[GGA-PBEsol] ZrPb2 (No. 11): calculated VBM–CBM gap = 0.00 eV
[HSE] K2ZrH6 (P-62m): ΔEf = -0.39 eV per atom
[MACE-MPA-0 (machine-learned potential)] Mg2Zn2Se3Te (No. 5): ΔEf = -0.90 eV per atom
[PBEsol+U] Zn6SnO8 (No. 225) (remark: without LO-TO splitting): ω_max(Γ) = 582 cm⁻¹
[SOGGA] MgTi2Pt3 (No. 123): ΔEf = -0.88 eV per atom
[r²SCAN] Rb2TeBr6 (No. 87): cell volume per atom = 35.8 Å3/atom
[PET-OMAD-S (machine-learned potential)] IrRhPt10 (No. 139) (remark: without LO-TO splitting): ω_max(Γ) = 211 cm⁻¹
[r²SCAN] CaAg4P2 (No. 65), (001) biaxial strain, ε = +1.6%: lattice parameter a = 4.203 Å, cell length b = 15.33 Å, unit cell dimension c = 4.052 Å, crystallographic density Dx = 6.788 g/cm3, mean nearest-neighbour distance = 2.599 Å, shortest center-to-vertex distance in the Ag coordination polyhedron = 2.641 Å
[PET-OMat-S (machine-learned potential)] Cs3TaO2S2 (No. 44): bulk modulus B = 11 GPa
[GGA-PBEsol] Al2NP (No. 31), (001) biaxial strain, ε = +1%: strain energy per atom = 2.477 meV/atom, ⟨σ∥⟩ (tension positive) = 2.753 GPa
[LDA+SOC] TiCu2Co2 (No. 139): total magnetic moment per atom = 0.53 μB/atom
[PET-OMAD-S (machine-learned potential)] Nb2SiC (No. 194): frequency of the lowest Γ-point optical mode (negative values denote imaginary frequencies) = 104.7 cm⁻¹